Computed values

defect pyrochlore BaCeO$_{3}$, under stress-free conditions
functional: PBEsol
remark: not checked against measurements; the defect-pyrochlore cell's phonons weren't tested
relative phase energy E − E(perovskite): 1023.6 meV per formula unit

PbHfO$_{3}$ crystallizing in the ilmenite structure type, under stress-free conditions
functional: HSE06 on r²SCAN+rVV10 geometries
remark: not checked against measurements; the ilmenite-type cell's phonons weren't tested
relative phase energy E − E(perovskite): 71.0 meV per formula unit

CaHfO$_{3}$ crystallizing in the ilmenite structure type, under stress-free conditions
functional: r²SCAN+rVV10
remark: not checked against measurements; the ilmenite-type cell's phonons weren't tested
relative phase energy E − E(perovskite): 200.4 meV per formula unit

SrGeO$_{3}$ crystallizing in the ilmenite structure type, under stress-free conditions
functional: LDA
remark: not checked against measurements; the ilmenite-type cell's phonons weren't tested
relative phase energy E − E(perovskite): 448.2 meV per formula unit

defect-pyrochlore CdTiO3, stress-free
functional: PBEsol
remark: not checked against measurements; the defect-pyrochlore cell is probably only metastable; the defect-pyrochlore cell's phonons weren't tested
relative phase energy E − E(perovskite): 1447.8 meV per formula unit

ilmenite-type LaYO3, stress-free
functional: LDA
remark: not checked against measurements; the ilmenite-type cell's phonons weren't tested
relative phase energy E − E(perovskite): 213.8 meV per formula unit

RbTaO$_{3}$ crystallizing in the ilmenite structure type, under stress-free conditions
functional: LDA
remark: not checked against measurements; the ilmenite-type cell's phonons weren't tested
relative phase energy E − E(perovskite): 141.6 meV per formula unit

ilmenite-type LaErO3, stress-free
functional: PBEsol
remark: not checked against measurements; the ilmenite-type cell's phonons weren't tested
relative phase energy E − E(perovskite): 247.8 meV per formula unit

SrZrO$_{3}$ (hexagonal, 4H polytype), under stress-free conditions
functional: LDA
remark: not checked against measurements; the 4H hexagonal cell's phonons weren't tested
relative phase energy E − E(perovskite): 676.4 meV per formula unit

PbTiO$_{3}$ (hexagonal, 4H polytype), under stress-free conditions
functional: PBEsol
remark: not checked against measurements; functionals give different forms of the perovskite cell; functionals give different forms of the 4H hexagonal cell; the 4H hexagonal cell's phonons weren't tested
relative phase energy E − E(perovskite): 261.1 meV per formula unit

DyAlO$_{3}$ crystallizing in the ilmenite structure type, under stress-free conditions
functional: HSE06 on r²SCAN+rVV10 geometries
remark: not checked against measurements; the ilmenite-type cell's phonons weren't tested
relative phase energy E − E(perovskite): 916.2 meV per formula unit

NaNbO$_{3}$ (hexagonal, 4H polytype), under stress-free conditions
functional: LDA
remark: not checked against measurements; functionals give different forms of the 4H hexagonal cell; the 4H hexagonal cell's phonons weren't tested
relative phase energy E − E(perovskite): 592.2 meV per formula unit

PrAlO$_{3}$ (hexagonal, 4H polytype), under stress-free conditions
functional: r²SCAN+rVV10
remark: not checked against measurements; the 4H hexagonal cell's phonons weren't tested
relative phase energy E − E(perovskite): 452.9 meV per formula unit

BaZrO$_{3}$ (hexagonal, 4H polytype), under stress-free conditions
functional: PBEsol
remark: not checked against measurements; the 4H hexagonal cell's phonons weren't tested
relative phase energy E − E(perovskite): 611.0 meV per formula unit

LaGaO$_{3}$ crystallizing in the ilmenite structure type, under stress-free conditions
functional: PBEsol
remark: not checked against measurements; the ilmenite-type cell is probably only metastable; the ilmenite-type cell's phonons weren't tested
relative phase energy E − E(perovskite): 1022.4 meV per formula unit

AgNbO$_{3}$ (hexagonal, 4H polytype), under stress-free conditions
functional: PBEsol
remark: not checked against measurements; the 4H hexagonal cell's phonons weren't tested
relative phase energy E − E(perovskite): 273.6 meV per formula unit

4H hexagonal CaSnO3, stress-free
functional: HSE06 on r²SCAN+rVV10 geometries
remark: not checked against measurements; the 4H hexagonal cell's phonons weren't tested
relative phase energy E − E(perovskite): 383.0 meV per formula unit

ilmenite-type BaSnO3, stress-free
functional: r²SCAN+rVV10
remark: not checked against measurements; the ilmenite-type cell's phonons weren't tested
relative phase energy E − E(perovskite): 663.8 meV per formula unit

SmAlO$_{3}$ crystallizing in the ilmenite structure type, under stress-free conditions
functional: r²SCAN+rVV10
remark: not checked against measurements; the ilmenite-type cell's phonons weren't tested
relative phase energy E − E(perovskite): 1344.2 meV per formula unit

KTaO$_{3}$ crystallizing in the ilmenite structure type, under stress-free conditions
functional: PBEsol
remark: not checked against measurements; the ilmenite-type cell's phonons weren't tested
relative phase energy E − E(perovskite): 214.1 meV per formula unit

defect pyrochlore PbZrO$_{3}$, under stress-free conditions
functional: PBEsol
remark: not checked against measurements; the defect-pyrochlore cell's phonons weren't tested
relative phase energy E − E(perovskite): 594.2 meV per formula unit

GdAlO$_{3}$ crystallizing in the ilmenite structure type, under stress-free conditions
functional: HSE06 on r²SCAN+rVV10 geometries
remark: not checked against measurements; the ilmenite-type cell's phonons weren't tested
relative phase energy E − E(perovskite): 1022.8 meV per formula unit

LaInO$_{3}$ (hexagonal, 4H polytype), under stress-free conditions
functional: PBEsol
remark: not checked against measurements; the 4H hexagonal cell is probably only metastable; the 4H hexagonal cell's phonons weren't tested
relative phase energy E − E(perovskite): 487.5 meV per formula unit

defect-pyrochlore CdZrO3, stress-free
functional: r²SCAN+rVV10
remark: not checked against measurements; the defect-pyrochlore cell is probably only metastable; the defect-pyrochlore cell's phonons weren't tested
relative phase energy E − E(perovskite): 1873.9 meV per formula unit

4H hexagonal GdScO3, stress-free
functional: LDA
remark: not checked against measurements; the 4H hexagonal cell's phonons weren't tested
relative phase energy E − E(perovskite): 585.8 meV per formula unit

NdGaO$_{3}$ crystallizing in the ilmenite structure type, under stress-free conditions
functional: HSE06 on r²SCAN+rVV10 geometries
remark: not checked against measurements; the ilmenite-type cell's phonons weren't tested
relative phase energy E − E(perovskite): 902.9 meV per formula unit

NdScO$_{3}$ (hexagonal, 4H polytype), under stress-free conditions
functional: PBEsol
remark: not checked against measurements; the 4H hexagonal cell's phonons weren't tested
relative phase energy E − E(perovskite): 590.2 meV per formula unit

CaGeO$_{3}$ (hexagonal, 4H polytype), under stress-free conditions
functional: LDA
remark: not checked against measurements; the 4H hexagonal cell's phonons weren't tested
relative phase energy E − E(perovskite): 342.6 meV per formula unit

ilmenite-type BiScO3, stress-free
functional: LDA
remark: not checked against measurements; the ilmenite-type cell's phonons weren't tested
relative phase energy E − E(perovskite): 298.2 meV per formula unit

ilmenite-type CaTiO3, stress-free
functional: r²SCAN+rVV10
remark: not checked against measurements; the ilmenite-type cell's phonons weren't tested
relative phase energy E − E(perovskite): 295.0 meV per formula unit

BiAlO$_{3}$ (hexagonal, 4H polytype), under stress-free conditions
functional: HSE06 on r²SCAN+rVV10 geometries
remark: not checked against measurements; the 4H hexagonal cell's phonons weren't tested
relative phase energy E − E(perovskite): 47.4 meV per formula unit

SrHfO$_{3}$ crystallizing in the ilmenite structure type, under stress-free conditions
functional: LDA
remark: not checked against measurements; the ilmenite-type cell's phonons weren't tested
relative phase energy E − E(perovskite): 428.3 meV per formula unit